First-principles data

Compound	System	Method	Remark	Soft-mode fraction of the ionic dielectric tensor component ε$_{ion}$,aa	Relative contribution of the soft mode to the lattice dielectric constant along b
rutile-phase TiO$_2$ containing 1 Ca in place of Ti and 1 vacant O site per 8 formula units	lowest-energy arrangement identified, zero stress, space group Cm (No. 8), axes of the ideal rutile cell with a ≤ b	LDA	the same calculation in r2SCAN+rVV10 missed its lab check; undoped rutile TiO2 comes out much too soft	0.18	0.18